Computed values

Compound; Space group; System; Method; Remark; Result
amorphous SiO2 with 4.1 OH per nm²; -; "reaction [C2F3O2]* + MoCl5 → Cl* + [C2F3O2]MoCl4 at a full inhibitor layer of CF3COOH (bound by CF3COOH + OH* → C2O2F3* + H2O; 3.4 per nm²), 1.45 nm² cell, gas at 10 Pa"; transition-state theory on HSE06-D3(BJ)//r²SCAN+rVV10; "not checked against measurements; one patch of a glass that a learned potential made; the slab has a lower form; with estimated vibrations"; "Arrhenius activation energy of the reaction from the adsorbed state (400 °C) 1.97 eV; log10 of the rate constant of the reaction from the adsorbed state in s⁻¹ (400 °C) -1.5; log10 of the reverse rate constant in s⁻¹ (400 °C) 3.0; log10 of the reaction probability per collision (400 °C) -15.3"
non-crystalline In-Zn oxide of metal composition In:Zn = 1:3; -; "Zn atom (bonded to 5 O; 2.51 Å from the defect) at interstitial H (charge +1; as a hydroxyl; nearest metals Zn at 2.3 Å, Zn at 2.4 Å, Zn at 2.5 Å, Zn at 2.6 Å and Zn at 2.7 Å)"; LAK on r²SCAN geometries; "such values missed their lab check; a learned potential made the glass"; quadrupole coupling C_Q of ⁶⁷Zn 16.5 MHz
O vacancy with 2 N in place of 2 O beside it near the interface of amorphous Al₂O₃ on amorphous InGaZnO₄; -; within non-crystalline Al₂O₃, 1.2 Å from interface no. 1; HSE06; "one site in one model; a metastable level; includes a wider rearrangement of the stack; this method missed its lab check"; transition level above valence band of amorphous InGaZnO4 (+1/0) 1.48 eV
4H-SiC; P6₃mc; interstitial carbon, 4H phase, S = 1/2 center with net charge +1 e, local symmetry close to C1; r²SCAN on HSE06 geometries; -; "net spin on all the C atoms 0.84 electrons; net spin on all the Si atoms 0.16 electrons"
ScAl₇N₈; Cm; tantalum on the aluminum site, chemically ordered alloy, 2a site, 4 N neighbors, mean bond length 1.91 Å; HSE06; -; "zero phonon line (hole capture at charge +1) 3.29 eV; relaxation energy (hole capture at charge +1) 0.80 eV; mean phonon energy (hole capture at charge +1) 82 meV; lower bound on the Huang Rhys factor (hole capture at charge +1) 9.8; classical barrier to nonradiative capture (hole capture at charge +1) 1.95 eV; emission peak if radiative (hole capture at charge +1) 2.49 eV"
a-C:H with 36 at.% H (modeled as C₉₆H₅₄); -; one Xe atom, bottleneck of one simulation cell, 15-membered C ring, centred 0.39 Å from the closest atom of the pristine glass, closest contact Xe···C 2.04 Å; PBE0-D3(BJ) on r²SCAN+rVV10 geometries; "not checked against measurements; the glass is a bond-switching model; the gas is partly an ion, which semilocal DFT favours"; "barrier to permeation (highest point of the easiest path through the glass, relative to the free gas) 9.05 eV; barrier to diffusion (highest point of the easiest path through the glass, relative to the lowest site) 9.43 eV"
gaseous WOCl4(C2H4); -; name: tetrachloro(ethylene)oxotungsten; ωB97X-D3(BJ); -; "W-O distance 1.659 Å; W-Cl distance (center to ligand) 2.289 Å; W-C distance (center to ligand) 3.066 Å; smallest C2H4-W-Cl angle 78 degrees; largest C2H4-W-Cl angle 82 degrees; C2H4-W-O angle 180 degrees"
molybdenum-doped P6₃mc ZnO with 2.08% substitution on the zinc sublattice (8.8×10²⁰ dopant atoms/cm³); -; neutral dopants in a periodic supercell, undoped r2SCAN lattice parameters, without SOC; LAK on r²SCAN geometries; not checked against measurements; "mean energy of the second-lowest majority-spin Mo d level in the conduction band (above the valence band edge) 3.51 eV; bottom of the second-lowest majority-spin Mo d level in the conduction band (above the valence band edge) 3.23 eV; top of the second-lowest majority-spin Mo d level in the conduction band (above the valence band edge) 3.86 eV; filling of the second-lowest majority-spin Mo d level in the conduction band 0.0 %; share on Mo of the second-lowest majority-spin Mo d level in the conduction band 47 %"
Nb(110) with a terrace F coverage of 3.3 nm⁻²; -; etch step *NbF3 + *F → NbF4(g) (the Nb is an adatom, and takes F from the terrace), cell area 1.23 nm²; rev-vdW-DF2//r²SCAN+rVV10; "not checked against measurements; a higher saddle may lie on the way; the initial surface has a lower form"; activation barrier 0.43 eV
clean Si0.5Ge0.5(001)-2×1, strained to the lattice of Si (−2.0%); -; reaction BH3(g) → BH2* + H* (dissociative adsorption) at the two atoms of one dimer (bare Ge and bare Ge), 2.36 nm² cell; r²SCAN+rVV10; one random arrangement of the alloy; "zero-point correction to the activation barrier (from the adsorbed state) -0.05 eV; zero-point correction to the transition-state energy (relative to the separated reactants) 0.04 eV; zero-point correction to the adsorption energy before reaction 0.09 eV; zero-point correction to the reaction energy (from the separated reactants to the product) 0.06 eV"
short-circuited LaNiO₃(001)/HfO₂(001)/LaNiO₃(001) capacitor with a polar Pca2_1 film and LaO-terminated electrodes; -; 8 cation planes thick, cubic perovskite LaNiO3 strained to fit the film, abrupt single-domain model, polarization counted from cubic fluorite, at the interface that the polarization points away from; r²SCAN+rVV10; "not checked against measurements; the electrode is strained by up to 6.6%; an electrode reconstructed"; "distance from the film's outermost cations to the electrode's first plane 2.75 Å; buckling of the electrode's first plane 1.03 Å; Bader charge of the nearer half of the electrode 2.36 e/nm²; mean Bader charge of the film's outermost O -1.31 e; greatest height of the film's O beyond its outermost cations 1.20 Å"
non-crystalline In-Ga oxide of metal composition In:Ga = 2:1; -; "O atom (neighbours Ga at 1.86 Å (which has 5 O), Ga at 1.89 Å (6 O), In at 2.12 Å (5 O); 3.18 Å from the defect) at an O vacancy (charge +1; the missing O was bonded to 1 In and 2 Ga; nearest metals Ga at 2.0 Å, In at 2.1 Å, Ga at 2.6 Å, Ga at 2.9 Å and In at 3.6 Å)"; LAK on r²SCAN geometries; "a learned potential made the glass; the structure isn't a minimum in HSE06; it may ionize in a larger cell; this form is never the stable one in HSE06"; "net s spin on the atom (in its PAW sphere) 0.007 electrons; net p spin on the atom (in its PAW sphere) 0.044 electrons"
surface reaction SiH(ads) → H(ads) + Si(ads) on Mo(321); -; -; rev-vdW-DF2; not checked against measurements; reaction energy (each species adsorbed separately) -0.68 eV
non-crystalline In-Ga oxide of metal composition In:Ga = 1:2; -; "O atom (of a hydroxyl; neighbours Ga at 1.92 Å (which has 5 O), In at 2.27 Å (6 O); H at 0.978 Å; 0.98 Å from the defect) at interstitial H (charge -1; as a hydroxyl; nearest metals Ga at 2.3 Å, Ga at 2.6 Å, Ga at 2.7 Å, In at 2.8 Å and Ga at 3.1 Å)"; r²SCAN ΔSCF; "a learned potential made the glass; metals trap two of the electrons, and in HSE06 such forms are almost never as stable as charge +1; includes a lasting rearrangement of the glass; without the cell's charged background, about 0.2 eV higher per unit of positive charge"; core-level O 1s binding-energy shift (relative to its element's mean in the defect-free film) 0.59 eV
tetragonal (P42/nmc) ZrO2 with Sc on 6.25% of the cation sites and compensating vacancies on 1.56% of the O sites; -; clamped to the polar phase's (001) plane at -2% biaxial strain, in its own lowest orientation, one quasi-random Zr30Sc2O63 cell; r²SCAN+rVV10; not checked against measurements; mean optical permittivity 5.08
non-crystalline In-Ga oxide of metal composition In:Ga = 3:1; -; "In atom (bonded to 6 O; 3.83 Å from the defect) at an O vacancy holding two H (charge 0; as two H on metals; the missing O was bonded to 2 In and 2 Ga; nearest metals Ga at 2.1 Å, In at 2.1 Å, Ga at 2.2 Å, In at 2.5 Å and Ga at 3.3 Å)"; HSE06 on r²SCAN geometries; "such values missed their lab check, which had only other elements; a learned potential made the glass"; quadrupole coupling C_Q of ¹¹⁵In -46 MHz